First-principles data

formula & symmetry & theory & remark & formation energy from the elements [eV/atom] \\
\hline
NaSnP & P4/nmm & DFT-PBEsol & - & -0.1 \\
Sc2NiFeO6 & R3 & RPBE & doubtful: it includes the strain energy of another functional's geometry & -2.2 \\
TaNi3Cu3Ga & Pmmm & optB88-vdW & - & 0.0 \\
TiAgGa$_2$ & Fm-3m & DFT-PBE & - & -0.1 \\